Within binary-encounter-Bethe (BEB) theory on G0W0 levels//ωB97X-D3(BJ), gaseous ReOCl3 (name: trichlorooxorhenium) (remark: not checked against measurements) is found to have a peak total electron-impact ionization cross section of 16.2 Å² and an electron energy at the peak of the ionization cross section of 74 eV.
Within binary-encounter-Bethe (BEB) theory on G0W0 levels//ωB97X-D3(BJ), gaseous AlCl2(SMe) (name: dichloro(methanethiolato)aluminium) (remark: this method missed its lab check) is found to have a peak total electron-impact ionization cross section of 16.3 Å².
Within binary-encounter-Bethe (BEB) theory on G0W0 levels//ωB97X-D3(BJ), gaseous BMe2(O2CH) (name: (formato)dimethylborane) (remark: this method missed its lab check) is found to have a peak total electron-impact ionization cross section of 13.1 Å².
gaseous IrMeCl (name: chloro(methyl)iridium) was studied in binary-encounter-Bethe (BEB) theory on G0W0 levels//ωB97X-D3(BJ) (remark: not checked against measurements; a ground state's spin is unsure), where its peak total electron-impact ionization cross section equals 14.1 Å² and its electron energy at the peak of the ionization cross section equals 68 eV.
Within binary-encounter-Bethe (BEB) theory on Hartree-Fock orbitals with an ωB97M-V threshold, gaseous SiF2Br (name: bromodifluorosilyl radical) (remark: this method missed its lab check) is found to have a peak total electron-impact ionization cross section of 7.79 Å².
Within binary-encounter-Bethe (BEB) theory on Hartree-Fock orbitals with an ωB97M-V threshold, gaseous PbBr (name: lead monobromide) (remark: this method missed its lab check; too low, as an outer core shell is left out) is found to have a peak total electron-impact ionization cross section of 9.07 Å².
Within binary-encounter-Bethe (BEB) theory on G0W0 levels//ωB97X-D3(BJ), gaseous Pt(OH)(Me-amd) (name: (N,N'-dimethylacetamidinato)(hydroxo)platinum) (remark: not checked against measurements) is found to have a peak total electron-impact ionization cross section of 25.8 Å² and an electron energy at the peak of the ionization cross section of 76 eV.
Within binary-encounter-Bethe (BEB) theory on G0W0 levels//ωB97X-D3(BJ), gaseous SiBr(OMe) (name: bromo(methoxo)silicon) (remark: this method missed its lab check) is found to have a peak total electron-impact ionization cross section of 12.3 Å².
Within binary-encounter-Bethe (BEB) theory on Hartree-Fock orbitals with an ωB97M-V threshold, gaseous AsO2(OH) (name: hydroxodioxoarsenic) (remark: this method missed its lab check) is found to have a peak total electron-impact ionization cross section of 6.87 Å².
gaseous Al(allyl)2 (name: bis(allyl)aluminium) was studied in binary-encounter-Bethe (BEB) theory on G0W0 levels//ωB97X-D3(BJ) (remark: this method missed its lab check), where its peak total electron-impact ionization cross section equals 20.3 Å².
Within binary-encounter-Bethe (BEB) theory on Hartree-Fock orbitals with an ωB97M-V threshold, gaseous Cr(CO)4(N2) (name: tetracarbonyl(dinitrogen)chromium) (remark: not checked against measurements; its ionization threshold is unsure) is found to have a peak total electron-impact ionization cross section of 16.4 Å² and an electron energy at the peak of the ionization cross section of 100 eV.
Within binary-encounter-Bethe (BEB) theory on Hartree-Fock orbitals with an ωB97M-V threshold, gaseous AsHI (name: hydridoiodoarsenic) (remark: this method missed its lab check) is found to have a peak total electron-impact ionization cross section of 9.88 Å².
gaseous AgMe (name: methylsilver) was studied in binary-encounter-Bethe (BEB) theory on G0W0 levels//ωB97X-D3(BJ) (remark: not checked against measurements), where its peak total electron-impact ionization cross section equals 9.69 Å² and its electron energy at the peak of the ionization cross section equals 76 eV.
Within binary-encounter-Bethe (BEB) theory on G0W0 levels//ωB97X-D3(BJ), gaseous PtCp2 (name: bis(cyclopentadienyl)platinum) (remark: not checked against measurements) is found to have a peak total electron-impact ionization cross section of 33.5 Å² and an electron energy at the peak of the ionization cross section of 70 eV.
gaseous Zr(NH2)3(NMe2) (name: triamido(dimethylamido)zirconium) was studied in binary-encounter-Bethe (BEB) theory on G0W0 levels//ωB97X-D3(BJ) (remark: not checked against measurements), where its peak total electron-impact ionization cross section equals 23.1 Å² and its electron energy at the peak of the ionization cross section equals 73 eV.
gaseous TaCl3Br2 (name: dibromotrichlorotantalum) was studied in binary-encounter-Bethe (BEB) theory on G0W0 levels//ωB97X-D3(BJ) (remark: not checked against measurements), where its peak total electron-impact ionization cross section equals 22.9 Å² and its electron energy at the peak of the ionization cross section equals 66 eV.
gaseous WOCl4(PMe3) (name: tetrachlorooxo(trimethylphosphine)tungsten) was studied in binary-encounter-Bethe (BEB) theory on G0W0 levels//ωB97X-D3(BJ) (remark: not checked against measurements), where its peak total electron-impact ionization cross section equals 33.5 Å² and its electron energy at the peak of the ionization cross section equals 70 eV.
gaseous GaCl2Br (name: bromodichlorogallium) was studied in binary-encounter-Bethe (BEB) theory on G0W0 levels//ωB97X-D3(BJ) (remark: this method missed its lab check), where its peak total electron-impact ionization cross section equals 13.0 Å².
Within binary-encounter-Bethe (BEB) theory on Hartree-Fock orbitals with an ωB97M-V threshold, gaseous SiH2(CF3) (name: dihydrido(trifluoromethyl)silicon) (remark: this method missed its lab check) is found to have a peak total electron-impact ionization cross section of 7.68 Å².
gaseous WFCl (name: chlorofluorotungsten) was studied in binary-encounter-Bethe (BEB) theory on G0W0 levels//ωB97X-D3(BJ) (remark: not checked against measurements; a ground state's spin is unsure), where its peak total electron-impact ionization cross section equals 10.0 Å² and its electron energy at the peak of the ionization cross section equals 72 eV.
gaseous Ni(dmae)2 (name: bis(2-dimethylaminoethoxo)nickel) was studied in binary-encounter-Bethe (BEB) theory on G0W0 levels//ωB97X-D3(BJ) (remark: not checked against measurements), where its peak total electron-impact ionization cross section equals 36.8 Å² and its electron energy at the peak of the ionization cross section equals 82 eV.
gaseous V(NtBu)Cl3 (name: (tert-butylimido)trichlorovanadium) was studied in binary-encounter-Bethe (BEB) theory on Hartree-Fock orbitals with an ωB97M-V threshold (remark: not checked against measurements; its ionization threshold is unsure), where its peak total electron-impact ionization cross section equals 23.4 Å² and its electron energy at the peak of the ionization cross section equals 77 eV.
Within binary-encounter-Bethe (BEB) theory on G0W0 levels//ωB97X-D3(BJ), gaseous AlMe2(GeH3) (name: (germyl)dimethylaluminium) (remark: this method missed its lab check) is found to have a peak total electron-impact ionization cross section of 15.1 Å².
gaseous TiF2Cl (name: chlorodifluorotitanium) was studied in binary-encounter-Bethe (BEB) theory on G0W0 levels//ωB97X-D3(BJ) (remark: not checked against measurements), where its peak total electron-impact ionization cross section equals 8.91 Å² and its electron energy at the peak of the ionization cross section equals 90 eV.